- W$_{2}$VTe$_{2}$Se$_{4}$ (P3m1, no. 156): r²SCAN+rVV10 formation energy from the elements -0.49 eV atom⁻¹
- K$_{2}$O$_{2}$ (Immm, no. 71): r2SCAN formation energy from the elements -1.18 eV atom⁻¹; vs measured: K2O2 (Cmce): formation enthalpy = -494.1 kJ/mol (298.15 K)